{"compound": "Ti4In2C(001)", "space_group": "I4_1/amd, tetragonal", "system": "19.1 Å slab", "method": "BLYP", "electronic density of states near the Fermi level (within about 0.2 eV) [states/eV per atom]": 1.022}
{"compound": "Zr2PdAl3", "space_group": "P63/mmc", "system": "(10-10) surface, 13.9 Å film", "method": "DFT (PBEsol)", "electronic density of states near the Fermi level (within about 0.2 eV) [states/eV per atom]": 0.898}
{"compound": "IrGa2(10-10)", "space_group": "P-62m, hexagonal", "system": "18.4 Å slab", "method": "HSE06 hybrid DFT", "electronic density of states near the Fermi level (within about 0.2 eV) [states/eV per atom]": 0.277}
{"compound": "FeNi6(100)", "space_group": "I4/mmm, tetragonal", "system": "3.7 Å slab", "method": "DFT (PBEsol)", "electronic density of states near the Fermi level (within about 0.2 eV) [states/eV per atom]": 1.467, "degree of spin polarisation around E_F [%]": -75.57, "largest local magnetic moment (spin contribution) [μB]": 2.793}
{"compound": "BiAs3", "space_group": "R-3m", "method": "v2-sregTM", "electronic density of states near the Fermi level (within about 0.2 eV) [states/eV per atom]": 0.128}
{"compound": "LaRuIrGa2(100)", "space_group": "I-4m2, tetragonal", "system": "8.7 Å slab", "method": "OFR2", "electronic density of states near the Fermi level (within about 0.2 eV) [states/eV per atom]": 0.722}
{"compound": "Sr5CaZn4(110)", "space_group": "P4/mmm, tetragonal", "system": "10.9 Å slab", "method": "r²SCAN+D3(BJ)-ATM", "electronic density of states near the Fermi level (within about 0.2 eV) [states/eV per atom]": 0.951}
{"compound": "HfZrCN", "space_group": "P3m1, trigonal", "method": "DFT (PBEsol)", "electronic density of states near the Fermi level (within about 0.2 eV) [states/eV per atom]": 0.230, "G_H [GPa]": 150.7, "Young's modulus (Voigt–Reuss–Hill average) [GPa]": 376.2, "elastic constant C11 [GPa]": 476.5, "elastic constant C12 [GPa]": 153.7, "elastic constant C13 [GPa]": 113.7}
{"compound": "LaZn2In", "system": "(001) film, about 8 Å thick (on the ordered crystal's own axes), with Sn for the outermost In", "method": "vdW-DF2", "electronic density of states near the Fermi level (within about 0.2 eV) [states/eV per atom]": 0.392}
{"compound": "TaRu3", "system": "(0001) slab, roughly 9 Å in thickness, outermost Ru sites occupied by Rh", "method": "BLYP", "electronic density of states near the Fermi level (within about 0.2 eV) [states/eV per atom]": 1.012}
{"compound": "Zr2NbAg", "system": "(110) slab, roughly 7 Å in thickness, outermost Ag sites occupied by Au", "method": "DFT-LDA", "electronic density of states near the Fermi level (within about 0.2 eV) [states/eV per atom]": 1.405}
{"compound": "Y2Rh3Si", "space_group": "P63/mmc", "system": "(10-10) surface, 4.7 Å film", "method": "HSE06 hybrid DFT", "electronic density of states near the Fermi level (within about 0.2 eV) [states/eV per atom]": 0.569}
{"compound": "CuPSe(001)", "space_group": "Pnma, orthorhombic", "system": "8.0 Å slab", "method": "HISS", "electronic density of states near the Fermi level (within about 0.2 eV) [states/eV per atom]": 0.471}
{"compound": "WPd4Au(110)", "space_group": "Pmmm, orthorhombic", "system": "9.1 Å slab", "method": "DFT (PBEsol)", "electronic density of states near the Fermi level (within about 0.2 eV) [states/eV per atom]": 0.615}
{"compound": "AuAg4(110)", "space_group": "I4/m, tetragonal", "system": "13.6 Å slab", "method": "WC", "remark": "doubtful", "electronic density of states near the Fermi level (within about 0.2 eV) [states/eV per atom]": 0.334}
{"compound": "NpFe2Si2", "space_group": "I4/mmm", "system": "(100) surface, 7.8 Å film", "method": "DFT-LDA", "remark": "doubtful", "electronic density of states near the Fermi level (within about 0.2 eV) [states/eV per atom]": 2.038, "degree of spin polarisation around E_F [%]": 71.43}
{"compound": "Cu6InSn", "space_group": "P-6m2, hexagonal", "method": "r²SCAN+D3(BJ)", "electronic density of states near the Fermi level (within about 0.2 eV) [states/eV per atom]": 0.294}
{"compound": "Hf2Zr3C5(100)", "space_group": "C2/m, monoclinic", "system": "4.7 Å slab", "method": "HISS", "electronic density of states near the Fermi level (within about 0.2 eV) [states/eV per atom]": 0.715}
{"compound": "V5Co8(10-11)", "space_group": "R-3m, rhombohedral", "system": "11.8 Å slab", "method": "BEEF-vdW", "remark": "doubtful", "electronic density of states near the Fermi level (within about 0.2 eV) [states/eV per atom]": 1.208, "degree of spin polarisation around E_F [%]": -19.54, "largest local magnetic moment (spin contribution) [μB]": 1.225}
{"compound": "Sc4STe5", "space_group": "C2/m", "method": "DFT (PBEsol)", "electronic density of states near the Fermi level (within about 0.2 eV) [states/eV per atom]": 0.294, "G_H [GPa]": 25.12, "Young's modulus (Voigt–Reuss–Hill average) [GPa]": 62.52, "VRH Poisson's ratio": 0.244, "longitudinal sound velocity v_l (polycrystalline) [km/s]": 3.717, "transverse wave speed c_T in a polycrystalline solid [km/s]": 2.163}
{"compound": "BaAg5Ga2", "space_group": "Immm", "system": "(010) surface, 3.8 Å film", "method": "HSE06 hybrid DFT", "electronic density of states near the Fermi level (within about 0.2 eV) [states/eV per atom]": 0.398}
{"compound": "ZrGaSe(100)", "space_group": "P4/nmm, tetragonal", "system": "5.5 Å slab", "method": "DFT (PBEsol)", "electronic density of states near the Fermi level (within about 0.2 eV) [states/eV per atom]": 0.611}
{"compound": "YNi2In(10-10)", "space_group": "P6_3/mmc, hexagonal", "system": "11.3 Å slab", "method": "HSE12s", "electronic density of states near the Fermi level (within about 0.2 eV) [states/eV per atom]": 0.602}
{"compound": "Ca2Pt2In(100)", "space_group": "C2/c, monoclinic", "system": "9.7 Å slab", "method": "optB88-vdW", "electronic density of states near the Fermi level (within about 0.2 eV) [states/eV per atom]": 0.513}
{"compound": "iridium monoboride (IrB)", "system": "(100) slab, roughly 8 Å in thickness, outermost Ir sites occupied by Co", "method": "r2SCAN meta-GGA", "electronic density of states near the Fermi level (within about 0.2 eV) [states/eV per atom]": 0.474, "degree of spin polarisation around E_F [%]": -16.39, "largest local magnetic moment (spin contribution) [μB]": 1.242}
{"compound": "Nb2CN(110)", "space_group": "Cmc2_1, orthorhombic", "system": "8.2 Å slab", "method": "DFT (PBEsol)", "electronic density of states near the Fermi level (within about 0.2 eV) [states/eV per atom]": 0.634}
{"compound": "TaMo", "system": "(001) slab, approximately 11 Å thick, {110} in cubic notation, with tungsten replacing the outermost tantalum", "method": "WC", "electronic density of states near the Fermi level (within about 0.2 eV) [states/eV per atom]": 0.633}
{"compound": "La2Ni2Ga(100)", "space_group": "C2/c, monoclinic", "system": "13.6 Å slab", "method": "HSE12", "electronic density of states near the Fermi level (within about 0.2 eV) [states/eV per atom]": 0.360}
{"compound": "YCu4P2(001)", "space_group": "P4_2/mnm, tetragonal", "system": "7.5 Å slab", "method": "OFR2", "electronic density of states near the Fermi level (within about 0.2 eV) [states/eV per atom]": 0.282}
{"compound": "MgYAlGe2(11-20)", "space_group": "P3m1, trigonal", "system": "6.4 Å slab", "method": "DFT-LDA", "electronic density of states near the Fermi level (within about 0.2 eV) [states/eV per atom]": 0.387}
{"compound": "Y2FeIrGa4", "space_group": "Amm2, orthorhombic", "method": "HISS", "remark": "not the ground state", "electronic density of states near the Fermi level (within about 0.2 eV) [states/eV per atom]": 0.349, "degree of spin polarisation around E_F [%]": -13.61, "largest local magnetic moment (spin contribution) [μB]": 3.042}
{"compound": "Al2AsSb", "space_group": "Amm2", "system": "(110) surface, 7.7 Å film", "method": "DFT (PBEsol)", "electronic density of states near the Fermi level (within about 0.2 eV) [states/eV per atom]": 0.170}